TaTiNb₄Ge₄ in P4/m | PBEsol | average volume per atom: 16.2 A^3/atom
Sr₂ZrSnO₆ in P4/mmm | r2SCAN | formation energy from the elements: -3.05 eV atom⁻¹
C₄Cl₃CoO₄Ge in R3, at 0.5 GPa | optB88-vdW | calculated energy gap: 2.74 eV
Cs2CrBr6 in Fm-3m, +3% uniaxial strain along [110] | optB88-vdW | average volume per atom: 31.8 A^3/atom